Computed values

* rock salt HfC [Fm-3m, #225]: r²SCAN+rVV10//rev-vdW-DF2 (remark: not checked against measurements) formation free energy at 200 °C including harmonic vibrational contributions -1.127 eV per atom, formation free energy at 300 °C including harmonic vibrational contributions -1.124 eV per atom, formation free energy at 400 °C including harmonic vibrational contributions -1.121 eV per atom
* NbP2 [C2/m]: optB88-vdW//rev-vdW-DF2 (remark: not checked against measurements) ΔGf(200 °C) in the harmonic approximation, relative to solid Nb and black P -0.678 eV per atom, ΔGf(300 °C) in the harmonic approximation, relative to solid Nb and black P -0.671 eV per atom, ΔGf(400 °C) in the harmonic approximation, relative to solid Nb and black P -0.664 eV per atom
* Hf3Al2 [P4_2/mnm, #136]: rev-vdW-DF2 (remark: not checked against measurements) formation free energy at 200 °C including harmonic vibrational contributions -0.313 eV per atom, formation free energy at 300 °C including harmonic vibrational contributions -0.310 eV per atom, formation free energy at 400 °C including harmonic vibrational contributions -0.308 eV per atom
* MnP-type IrSi [Pnma]: RPBE//rev-vdW-DF2 (remark: not checked against measurements; has imaginary modes) formation free energy at 200 °C including harmonic vibrational contributions -0.676 eV per atom, formation free energy at 300 °C including harmonic vibrational contributions -0.678 eV per atom, formation free energy at 400 °C including harmonic vibrational contributions -0.680 eV per atom
* Nb3P [P4_2/n, #86]: r²SCAN+rVV10//rev-vdW-DF2 (remark: not checked against measurements) ΔGf(200 °C) in the harmonic approximation, relative to solid Nb and black P -0.716 eV per atom, ΔGf(300 °C) in the harmonic approximation, relative to solid Nb and black P -0.710 eV per atom, ΔGf(400 °C) in the harmonic approximation, relative to solid Nb and black P -0.705 eV per atom
* cubic NiP2 [Pa-3]: RPBE//rev-vdW-DF2 (remark: not checked against measurements) ΔGf(200 °C) in the harmonic approximation, relative to solid Ni and black P -0.345 eV per atom, ΔGf(300 °C) in the harmonic approximation, relative to solid Ni and black P -0.339 eV per atom, ΔGf(400 °C) in the harmonic approximation, relative to solid Ni and black P -0.334 eV per atom
* TiBr3 [R-3]: optB88-vdW//rev-vdW-DF2 (remark: not checked against measurements; has imaginary modes; open d shells are described poorly without a U) ΔfG at T = 200 °C, harmonic, referenced to Ti(s) + Br2(g) at p(Br2) = 1 bar -1.261 eV per atom, ΔfG at T = 300 °C, harmonic, referenced to Ti(s) + Br2(g) at p(Br2) = 1 bar -1.204 eV per atom, ΔfG at T = 400 °C, harmonic, referenced to Ti(s) + Br2(g) at p(Br2) = 1 bar -1.148 eV per atom
* D022 Al3Ti: optB88-vdW//rev-vdW-DF2 (remark: not checked against measurements) formation free energy at 200 °C including harmonic vibrational contributions -0.372 eV per atom, formation free energy at 300 °C including harmonic vibrational contributions -0.366 eV per atom, formation free energy at 400 °C including harmonic vibrational contributions -0.359 eV per atom
* AlI3 [P2_1/c, #14]: rev-vdW-DF2 (remark: not checked against measurements) ΔfG at T = 200 °C, harmonic, referenced to Al(s) + I2(g) at p(I2) = 1 bar -0.672 eV per atom, ΔfG at T = 300 °C, harmonic, referenced to Al(s) + I2(g) at p(I2) = 1 bar -0.618 eV per atom, ΔfG at T = 400 °C, harmonic, referenced to Al(s) + I2(g) at p(I2) = 1 bar -0.565 eV per atom
* Cu4O3 [Fddd, #70]: rev-vdW-DF2 (remark: not checked against measurements; open d shells are described poorly without a U) ΔfG at T = 200 °C, harmonic, referenced to Cu(s) + O2(g) at p(O2) = 1 bar -0.396 eV per atom, ΔfG at T = 300 °C, harmonic, referenced to Cu(s) + O2(g) at p(O2) = 1 bar -0.360 eV per atom, ΔfG at T = 400 °C, harmonic, referenced to Cu(s) + O2(g) at p(O2) = 1 bar -0.323 eV per atom
* Nb2P [Pmma, #51]: optB88-vdW//rev-vdW-DF2 (remark: not checked against measurements) ΔGf(200 °C) in the harmonic approximation, relative to solid Nb and black P -0.774 eV per atom, ΔGf(300 °C) in the harmonic approximation, relative to solid Nb and black P -0.767 eV per atom, ΔGf(400 °C) in the harmonic approximation, relative to solid Nb and black P -0.760 eV per atom
* TiCl2 [R3m, #160]: rev-vdW-DF2 (remark: not checked against measurements) ΔfG at T = 200 °C, harmonic, referenced to Ti(s) + Cl2(g) at p(Cl2) = 1 bar -1.419 eV per atom, ΔfG at T = 300 °C, harmonic, referenced to Ti(s) + Cl2(g) at p(Cl2) = 1 bar -1.359 eV per atom, ΔfG at T = 400 °C, harmonic, referenced to Ti(s) + Cl2(g) at p(Cl2) = 1 bar -1.300 eV per atom
* gamma-TiH [P4_2/mmc, #131]: r²SCAN+rVV10//rev-vdW-DF2 (remark: not checked against measurements) ΔfG at T = 200 °C, harmonic, referenced to Ti(s) + H2(g) at p(H2) = 1 bar -0.248 eV per atom, ΔfG at T = 300 °C, harmonic, referenced to Ti(s) + H2(g) at p(H2) = 1 bar -0.211 eV per atom, ΔfG at T = 400 °C, harmonic, referenced to Ti(s) + H2(g) at p(H2) = 1 bar -0.174 eV per atom
* IrAl3 [P6_3/mmc, #194]: RPBE//rev-vdW-DF2 (remark: not checked against measurements) formation free energy at 200 °C including harmonic vibrational contributions -0.634 eV per atom, formation free energy at 300 °C including harmonic vibrational contributions -0.632 eV per atom, formation free energy at 400 °C including harmonic vibrational contributions -0.629 eV per atom
* RuO2 [P42/mnm]: optB88-vdW//rev-vdW-DF2 (remark: not checked against measurements; open d shells are described poorly without a U) ΔfG at T = 200 °C, harmonic, referenced to Ru(s) + O2(g) at p(O2) = 1 bar -0.944 eV per atom, ΔfG at T = 300 °C, harmonic, referenced to Ru(s) + O2(g) at p(O2) = 1 bar -0.881 eV per atom, ΔfG at T = 400 °C, harmonic, referenced to Ru(s) + O2(g) at p(O2) = 1 bar -0.818 eV per atom
* MnP-type NiSi [Pnma]: r²SCAN+rVV10//rev-vdW-DF2 (remark: not checked against measurements) formation free energy at 200 °C including harmonic vibrational contributions -0.487 eV per atom, formation free energy at 300 °C including harmonic vibrational contributions -0.488 eV per atom, formation free energy at 400 °C including harmonic vibrational contributions -0.488 eV per atom
* Pt8Al21 [I4_1/a, #88]: RPBE//rev-vdW-DF2 (remark: not checked against measurements) formation free energy at 200 °C including harmonic vibrational contributions -0.726 eV per atom, formation free energy at 300 °C including harmonic vibrational contributions -0.723 eV per atom, formation free energy at 400 °C including harmonic vibrational contributions -0.719 eV per atom
* MoOBr4 [P-1, #2]: optB88-vdW//rev-vdW-DF2 (remark: not checked against measurements; has imaginary modes) harmonic-approximation Gibbs energy of formation, T = 200 °C, references solid Mo, p(O2) = 1 bar and p(Br2) = 1 bar -0.775 eV per atom, harmonic-approximation Gibbs energy of formation, T = 300 °C, references solid Mo, p(O2) = 1 bar and p(Br2) = 1 bar -0.712 eV per atom, harmonic-approximation Gibbs energy of formation, T = 400 °C, references solid Mo, p(O2) = 1 bar and p(Br2) = 1 bar -0.650 eV per atom
* Ir2Si [Pnma, #62]: optB88-vdW//rev-vdW-DF2 (remark: not checked against measurements) formation free energy at 200 °C including harmonic vibrational contributions -0.393 eV per atom, formation free energy at 300 °C including harmonic vibrational contributions -0.394 eV per atom, formation free energy at 400 °C including harmonic vibrational contributions -0.395 eV per atom
* Nb3Br8 [R-3m]: RPBE//rev-vdW-DF2 (remark: not checked against measurements; open d shells are described poorly without a U) ΔfG at T = 200 °C, harmonic, referenced to Nb(s) + Br2(g) at p(Br2) = 1 bar -0.557 eV per atom, ΔfG at T = 300 °C, harmonic, referenced to Nb(s) + Br2(g) at p(Br2) = 1 bar -0.494 eV per atom, ΔfG at T = 400 °C, harmonic, referenced to Nb(s) + Br2(g) at p(Br2) = 1 bar -0.432 eV per atom
* ZrCl3 [P63/mcm]: RPBE//rev-vdW-DF2 (remark: not checked against measurements; has imaginary modes; open d shells are described poorly without a U) ΔfG at T = 200 °C, harmonic, referenced to Zr(s) + Cl2(g) at p(Cl2) = 1 bar -1.401 eV per atom, ΔfG at T = 300 °C, harmonic, referenced to Zr(s) + Cl2(g) at p(Cl2) = 1 bar -1.344 eV per atom, ΔfG at T = 400 °C, harmonic, referenced to Zr(s) + Cl2(g) at p(Cl2) = 1 bar -1.288 eV per atom
* VP4 [C2/c, #15]: optB88-vdW//rev-vdW-DF2 (remark: not checked against measurements) ΔGf(200 °C) in the harmonic approximation, relative to solid V and black P -0.336 eV per atom, ΔGf(300 °C) in the harmonic approximation, relative to solid V and black P -0.330 eV per atom, ΔGf(400 °C) in the harmonic approximation, relative to solid V and black P -0.323 eV per atom
* orthorhombic W2C: rev-vdW-DF2 (remark: not checked against measurements) formation free energy at 200 °C including harmonic vibrational contributions -0.089 eV per atom, formation free energy at 300 °C including harmonic vibrational contributions -0.092 eV per atom, formation free energy at 400 °C including harmonic vibrational contributions -0.094 eV per atom
* Ta2Si [I4/mcm, #140]: rev-vdW-DF2 (remark: not checked against measurements) formation free energy at 200 °C including harmonic vibrational contributions -0.498 eV per atom, formation free energy at 300 °C including harmonic vibrational contributions -0.494 eV per atom, formation free energy at 400 °C including harmonic vibrational contributions -0.489 eV per atom
* anti-CdI2-type Ti2O [P-3m1, #164]: optB88-vdW//rev-vdW-DF2 (remark: not checked against measurements) ΔfG at T = 200 °C, harmonic, referenced to Ti(s) + O2(g) at p(O2) = 1 bar -1.802 eV per atom, ΔfG at T = 300 °C, harmonic, referenced to Ti(s) + O2(g) at p(O2) = 1 bar -1.767 eV per atom, ΔfG at T = 400 °C, harmonic, referenced to Ti(s) + O2(g) at p(O2) = 1 bar -1.732 eV per atom
* TiP2 [Pnma]: RPBE//rev-vdW-DF2 (remark: not checked against measurements) ΔGf(200 °C) in the harmonic approximation, relative to solid Ti and black P -0.786 eV per atom, ΔGf(300 °C) in the harmonic approximation, relative to solid Ti and black P -0.780 eV per atom, ΔGf(400 °C) in the harmonic approximation, relative to solid Ti and black P -0.775 eV per atom
* Zr3P [P4_2/n, #86]: r²SCAN+rVV10//rev-vdW-DF2 (remark: not checked against measurements) ΔGf(200 °C) in the harmonic approximation, relative to solid Zr and black P -0.949 eV per atom, ΔGf(300 °C) in the harmonic approximation, relative to solid Zr and black P -0.944 eV per atom, ΔGf(400 °C) in the harmonic approximation, relative to solid Zr and black P -0.939 eV per atom
* ScI3 [R-3, #148]: rev-vdW-DF2 (remark: not checked against measurements) ΔfG at T = 200 °C, harmonic, referenced to Sc(s) + I2(g) at p(I2) = 1 bar -1.284 eV per atom, ΔfG at T = 300 °C, harmonic, referenced to Sc(s) + I2(g) at p(I2) = 1 bar -1.226 eV per atom, ΔfG at T = 400 °C, harmonic, referenced to Sc(s) + I2(g) at p(I2) = 1 bar -1.169 eV per atom
* RuI3 [Pmmn, #59]: rev-vdW-DF2 (remark: not checked against measurements) ΔfG at T = 200 °C, harmonic, referenced to Ru(s) + I2(g) at p(I2) = 1 bar -0.053 eV per atom, ΔfG at T = 300 °C, harmonic, referenced to Ru(s) + I2(g) at p(I2) = 1 bar 0.006 eV per atom, ΔfG at T = 400 °C, harmonic, referenced to Ru(s) + I2(g) at p(I2) = 1 bar 0.065 eV per atom
* HfP2 [Pnma, #62]: rev-vdW-DF2 (remark: not checked against measurements) ΔGf(200 °C) in the harmonic approximation, relative to solid Hf and black P -0.955 eV per atom, ΔGf(300 °C) in the harmonic approximation, relative to solid Hf and black P -0.951 eV per atom, ΔGf(400 °C) in the harmonic approximation, relative to solid Hf and black P -0.947 eV per atom
* Mo5Al22 [Fdd2, #43]: rev-vdW-DF2 (remark: not checked against measurements) formation free energy at 200 °C including harmonic vibrational contributions -0.222 eV per atom, formation free energy at 300 °C including harmonic vibrational contributions -0.218 eV per atom, formation free energy at 400 °C including harmonic vibrational contributions -0.213 eV per atom
* L10 PdZn [P4/mmm]: rev-vdW-DF2 (remark: not checked against measurements; counts from a falsely ferromagnetic state of an element) formation free energy at 200 °C including harmonic vibrational contributions -0.550 eV per atom, formation free energy at 300 °C including harmonic vibrational contributions -0.547 eV per atom, formation free energy at 400 °C including harmonic vibrational contributions -0.544 eV per atom